First-principles data

Task: estimate the PBEsol + Landauer transport result for the L12 Al<sub>3</sub>Sc Σ5 (210)[001] symmetric tilt boundary with Ni replacing Sc (with 2.68 solute atoms per square nanometre) (remark: the same calculation in r2SCAN missed its lab check on pure metals' clean boundaries; may not be converged).
Answer: impurity-induced excess boundary resistance (resistance × area) 0.89 fΩ m², area-normalized resistance 2.37 fΩ m², mean electron reflection probability 57.8 % and specific Landauer conductance (per unit area) 0.2442 ×10¹⁵ S/m²

Task: estimate the r2SCAN+rVV10 result for a single Au adatom on Au(111) with the in-plane lattice expanded by 1.5% in both directions (remark: not checked against measurements).
Answer: ΔE<sub>hop</sub>, easy direction 0.152 eV

Q: What does transition-state theory on rev-vdW-DF2//r2SCAN+rVV10 give for the reaction HfCl4 → HfCl3* + Cl* at a full inhibitor layer of butylphosphonic acid (bound by BuPO3H2 → PC4H10O3* + ½ H2; 5.9 per nm²) on bare Mo(110) (1.54 nm² cell, gas at 10 Pa) (remark: not checked against measurements; a higher saddle may lie on the way; an inhibitor lifts off the surface, over an unknown barrier; from a constrained structure, not a true saddle; includes a rearrangement of the surface; the inhibitors move aside, over an unknown barrier; the top may be a constrained point on the way into the layer; with estimated vibrations)?
A: The Arrhenius parameter E<sub>a</sub> for the rate constant from the adsorbed state at 250 °C is 1.46 eV, the log10 of the forward rate constant from the adsorbed state (s⁻¹) at 250 °C is -1.6 and the log10 of the forward rate per site in s⁻¹ at 250 °C, ignoring the reverse reaction is -12.0.

Task: estimate the transition-state theory on optB88-vdW//r2SCAN+rVV10 result for the reaction N-H* + MoCl5 → N-MoCl4* + HCl at a full inhibitor layer of benzoic acid (bound by PhCOOH + NH2* → C7H5O2* + NH3; 4.3 per nm²), less one molecule per cell, on amorphous Si<sub>3</sub>N<sub>4</sub> with 4.3 NH<sub>2</sub> and 4.3 NH per 100 Å² of surface (1.16 nm² supercell, gas pressure 10 Pa) (remark: not checked against measurements; its edge-sharing tetrahedra may be unusually reactive; one patch of a glass that a learned potential made; the slab has a lower form; with estimated vibrations).
Answer: Arrhenius parameter E<sub>a</sub> for the rate constant from the adsorbed state at 400 °C 2.02 eV, log10 of the forward rate constant from the adsorbed state (s⁻¹) at 400 °C -4.4, log10 of the backward rate constant (s⁻¹) at 400 °C 8.3 and log10 of the fraction of impinging molecules that react at 400 °C -15.7

Q: What does r2SCAN meta-GGA give for the 30° Shockley partial in InAs [F-43m] (Burgers vector 1/6⟨112⟩, line along ⟨110⟩, glide plane (111), core structure: glide set, with its core atoms paired along the line, dipole array with cores 21 Å apart) (remark: not checked against measurements; the cell has little or no gap, so it may not be converged)?
A: The lower end of the bond-angle range at the In core is 89 deg and the θ<sub>max</sub> at the In core is 128 deg.

Q: What does transition-state theory on rev-vdW-DF2//r2SCAN+rVV10 give for the reaction SiH2Cl* → SiH* + HCl(g) (elimination from an adsorbed fragment; the group's Cl leaves with one of its own H atoms) at two bonded surface atoms (Ge-SiH2Cl and Ge-H) on H-terminated Si(110) except at the reaction site (1.25 nm² supercell) (remark: not checked against measurements; the products lie above the transition state)?
A: The log10[k(400 °C)/s⁻¹] is -4.3, the log10[k(600 °C)/s⁻¹] is -0.2, the log10[k(800 °C)/s⁻¹] is 2.4 and the log10[k(1000 °C)/s⁻¹] is 4.2.

Task: estimate the rev-vdW-DF2 result for silicon replacing one host atom in the outermost plane of the rhodium (111) surface.
Answer: Si height above the topmost atoms of the clean surface -0.13 Å, off-site displacement of Si 0.13 Å, distance between Si and the closest Rh atom 2.55 Å, partial charge on Si from Bader analysis 0.55 e and greatest distance moved by a host atom 0.03 Å

Task: estimate the r2SCAN+rVV10//rev-vdW-DF2 result for adsorbed NH<sub>3</sub> on Ru(0001) with preadsorbed O at 5.9 atoms/nm² (supercell area of 1.02 nm²) (remark: the same calculation in rev-vdW-DF2 missed its lab check on clean surfaces).
Answer: binding energy to the surface (negative if bound) -1.70 eV and shift in adsorption energy vs. the clean surface (positive if weaker) -0.40 eV

Q: What does scalar-relativistic r2SCAN give for a free neutral Ga atom (lowest spin-unrestricted state found)?
A: The net number of unpaired spins is 1 and the highest occupied orbital energy is -3.18 eV.

Q: What does HSE06 (partly with r2SCAN force constants) + T-matrix and Boltzmann transport give for the Fe<sub>i</sub> defect in wurtzite aluminum nitride [P6<sub>3</sub>mc] (orientation-averaged, defect charge +1, spin moment 3 μ<sub>B</sub>, concentration 1·10²⁰ cm⁻³, neglecting scattering by free electrons and holes) (remark: the same calculation in r2SCAN missed its lab check on dopants that give free carriers; the defect's scattering is probably a little low; leaves out scattering by the defect's spin or reorientation)?
A: The LTC at 300 K with the defect modelled as massless and altering only the interatomic force constants is 209 W m⁻¹ K⁻¹.

Q: What does PBE0-D3(BJ)//ωB97X-D3(BJ) give for cleavage of the MoCl<sub>5</sub>–OH bond in gas-phase MoCl<sub>5</sub>(OH) (remark: not checked against measurements)?
A: The bond dissociation energy at 0 K is 1.86 eV.

Q: What does LC-ωPBE-D3(BJ)/SMD//B3LYP-D4 give for the aqueous cleavage of the Si-N bond of Si(NH2)2F-NHSiH3 (a cluster model of silicon nitride) by acetic acid (plus 3 explicit H2O, etchant conc. 1 M, proceeding associatively) (remark: this method missed its lab check)?
A: The ΔG of the product complex vs. separated reactants (25 °C) is -39.8 kJ mol⁻¹.

Task: estimate the scalar-relativistic LDA result for the Li + Hg system (two neutral atoms in free space) (pair energy minus the sum of the isolated-atom energies, lowest state found) (remark: not checked against measurements).
Answer: interaction energy at a separation of 0.9 Å 57.49 eV, interaction energy at a separation of 1 Å 37.57 eV, interaction energy at a separation of 1.1 Å 24.97 eV, interaction energy at a separation of 1.2 Å 16.87 eV, interaction energy at a separation of 1.3 Å 11.55 eV and interaction energy at a separation of 1.4 Å 7.977 eV

Q: What does ωB97M-V//r2SCAN+rVV10 give for SiMe4 adsorbed on a free monolayer of MoS2 (adsorbed without dissociation, 0.72/nm²) (remark: not checked against measurements)?
A: The ΔE<sub>ads</sub> (negative means binding) is -0.43 eV.

Q: What does CCSD(T)//ωB97X-D3(BJ) give for the gas-phase dissociative ionization e⁻ + InHMe2 → InMe2 + H⁺ + 2 e⁻ (remark: not checked against measurements)?
A: The reaction threshold energy from thermochemistry at 0 K is 16.63 eV.

Task: estimate the r2SCAN-D4//ωB97X-D3(BJ) result for the electron-induced heterolytic cleavage SnCl<sub>2</sub>I<sub>2</sub> → SnCl<sub>2</sub>I⁺ + I⁻ in the gas phase (remark: not checked against measurements).
Answer: reaction threshold energy from thermochemistry at 0 K 7.64 eV

Task: estimate the r2SCAN+rVV10 result for anatase TiO<sub>2</sub>:P,N (1 P replacing Ti, 1 N replacing O, 8-formula-unit cell) (minimum-energy configuration among those examined, symmetry P1, at zero applied stress, ideal anatase axes ordered a ≤ b) (remark: this method missed its lab check; the cell is polar, so this may be a frozen ferroelectric's response).
Answer: polar soft-mode frequency ω<sub>SM</sub> along a 134 cm^-1, soft-mode frequency along the b axis 101 cm^-1, soft-mode frequency ω<sub>s</sub> in the c direction 324 cm^-1, relative contribution of the soft mode to the lattice dielectric constant along a 0.16, soft-mode dielectric strength normalised to the sum over all polar phonons (E ∥ b) 0.13 and proportion of the ionic dielectric response along c arising from the soft phonon 0.17

Task: estimate the r2SCAN on HSE06 geometries result for the (Al<sub>Ga</sub> + F<sub>i</sub>) complex in InGaZnO<sub>4</sub> (IGZO) [P2/m] (Ga and Zn ordered in rows, charge +2, spin 3/2, about C1 symmetry, nucleus: In with 6 O at 2.13 to 2.27 Å, 3.31 Å from the atom with the most spin).
Answer: atomic spin population (Voronoi partitioning) -0.001 electrons

Task: estimate the r2SCAN+rVV10 result for substitutional Nd on the Al site at the 180° domain wall lying in the (10-10) plane of wurtzite AlN (IDB* zigzag wall, q = 0, 93 Å² of wall per defect) (remark: not checked against measurements).
Answer: energy of attraction between the defect and the domain wall (negative if they repel) 0.045 eV and unsigned energy difference of the defect between the two domains 0.000 eV

Task: estimate the r2SCAN+rVV10 result for 12.5 cat.% La + 6.25 cat.% Ti co-doped tetragonal Hf<sub>0.5</sub>Zr<sub>0.5</sub>O<sub>2</sub> (P42/nmc) with compensating O vacancies on 3.12% of O sites (0 GPa, Hf<sub>13</sub>Zr<sub>13</sub>La<sub>4</sub>Ti<sub>2</sub>O<sub>62</sub> quasirandom supercell, single configuration) (remark: the tetragonal cell is distorted, and is tetragonal only on average).
Answer: effective CN of Ti 4.6, mean bond length around Ti 1.902 Å, effective CN of O 3.2 and mean bond length around O 2.142 Å

Task: estimate the r2SCAN+rVV10 result for a (001)-oriented TiO<sub>2</sub>/GeO<sub>2</sub> superlattice in the rutile structure (unstressed stack of alternating 3- and 1-cation-plane slabs, Amm2 space group, ideal rutile coordinate system with b ≥ a) (remark: not checked against measurements).
Answer: a-axis lattice constant 4.540 Å, unit-cell dimension b 4.540 Å, c-axis lattice constant 2.940 Å, V/f.u. 30.30 Å^3 and maximum deviation from 90° of the angles between lattice vectors 0.3 deg

Q: What does B2GP-PLYP-D3(BJ)//ωB97X-D3(BJ) give for the gas-phase ion-pair formation e⁻ + TaCl5(thf) → TaCl5⁻ + THF⁺ + e⁻ (thf: tetrahydrofuran) (remark: not checked against measurements)?
A: The reaction threshold energy from thermochemistry at 0 K is 8.10 eV.

Q: What does CCSD(T)//PBE0-D3(BJ) give for the gas-phase reaction AlMe2(OiPr) + HF → AlMe2F + iPrOH (remark: not checked against measurements; the reactants first form a complex; the barrier from the reactants' complex may be much higher)?
A: The Δ‡H (one step, 298 K, from separated reactants) is -37.3 kJ mol⁻¹.

Task: estimate the optB88-vdW//rev-vdW-DF2 result for dissociation of adsorbed CHOH into HCO* and H* on Al-terminated RuAl(100) (remark: not checked against measurements).
Answer: reaction energy for separately adsorbed reactants and products -1.02 eV

Task: estimate the ωB97M-V//r2SCAN+rVV10 result for the reaction [C8H17O3P]H* + Ru(EtCp)2 → [C8H17O3P]Ru(EtCp)* + EtCpH (Ru(EtCp)2 = bis(ethylcyclopentadienyl)ruthenium) at a full inhibitor layer of octylphosphonic acid (bound by OctPO3H2 + OH* → PC8H18O3* + H2O; 0.7 per nm²) on methylated amorphous SiO2 (a model of SiOCH), with 2.8 Si-CH3 and 1.4 OH per nm² (1.45 nm² cell) (remark: not checked against measurements; one patch of a glass that a learned potential made; the separated products may be too high; the slab may have a lower form).
Answer: overall energy change of reaction from isolated reactants to isolated products 2.03 eV

Q: What does LAK give for LuNiBC [P4/nmm] (structure optimized with r2SCAN)?
A: The ⟨v<sub>F</sub>⟩ is 6.00 ×10⁵ m/s.

Q: What does HSE06//r2SCAN+rVV10 give for an amorphous HfO<sub>2</sub> surface with a starting OH density of 6.7 nm⁻², of which 3.3 nm⁻² has been replaced by bromine (1.20 nm² supercell) (remark: a rebuilt layer, which a real surface needn't reach; one patch of a glass that a learned potential made)?
A: The valence band maximum of the slab relative to vacuum is -7.45 eV and the lowest empty electronic level of the slab, measured from vacuum is -2.60 eV.

Q: What does r2SCAN+rVV10 give for the reaction Y* + F* + HI(g) → YI* + HF(g) at a top Y atom (originally bonded to 8 F) on (010) YF<sub>3</sub> (1.66 nm² supercell) (remark: not checked against measurements)?
A: The reaction energy ΔE for taking up the ligand is 0.17 eV.

Task: estimate the optB88-vdW//r2SCAN+rVV10 result for the reaction BuCN → C5H8N* + H* (by C-H scission; BuCN = pentanenitrile) on W(110) (clean surface) (surface cell area 1.13 nm²) (remark: r2SCAN+rVV10 missed its lab check on barriers).
Answer: barrier height measured from the adsorbed state 0.87 eV and E<sub>TS</sub> relative to the separated reactants -2.66 eV

Task: estimate the transition-state theory on r2SCAN+rVV10 result for the reaction SiMe2(tBu)(NMe2) → SiMe2(tBu)* + NMe2* (SiMe2(tBu)(NMe2) = (tert-butyl)(dimethylamino)dimethylsilane) on clean TiN(100) surface (1.16 nm² supercell, gas pressure 10 Pa) (remark: this method missed its lab check on sticking probabilities; the product can fall back, so it assumes a further step that takes 1 s).
Answer: log10 of the net rate per site in s⁻¹ at 150 °C, ignoring competing reactions -9.2, log10 of the net rate per site in s⁻¹ at 250 °C, ignoring competing reactions -9.0, log10 of the net rate per site in s⁻¹ at 350 °C, ignoring competing reactions -9.9 and log10 of the net rate per site in s⁻¹ at 450 °C, ignoring competing reactions -10.6

Q: What does HSE06 hybrid DFT give for interstitial H near the interface of HfO2/SiO2 on Si(110) (0.1 Å into the amorphous SiO2 from interface 3, the second interface of SiO2 with HfO2, bonded to 1 O at charge +1, bonded to 2 Hf at charge -1) (remark: one site in one model; one charge is only metastable; this method missed its lab check)?
A: The trap energy E<sub>T</sub> − E<sub>V</sub> for the 0/-1 transition, referenced to the Si valence band is -0.24 eV, the depth of the (0/-1) transition level below the Si conduction band edge is 1.36 eV, the (0/-1) charge transition level above the a-HfO<sub>2</sub> VBM is 2.35 eV, the (0/-1) charge transition level below the CBM of amorphous HfO<sub>2</sub> is 3.20 eV, the (0/-1) charge transition level above the a-SiO<sub>2</sub> VBM is 3.01 eV and the (0/-1) charge transition level below the CBM of amorphous SiO<sub>2</sub> is 4.46 eV.

Task: estimate the scalar-relativistic ωB97M-V result for the H + Se system (two neutral atoms in free space) (b = 0 trajectory on the lowest electronic state found, as a function of relative translational energy) (remark: not checked against measurements).
Answer: distance of closest approach r<sub>0</sub> at E = 1000 eV 0.1685 Å and distance of closest approach r<sub>0</sub> at E = 3000 eV 0.0873 Å